First-principles data

Crystal  Symmetry  Functional  Result
V2W3N5  P-6m2  PBEsol  volume per atom 9.4 Å³ per atom
BaLaSn2O6  Fm-3m  SevenNet-l3i5 (machine-learned potential)  frequency of the lowest Γ-point optical mode (negative values denote imaginary frequencies) -197.3 cm-1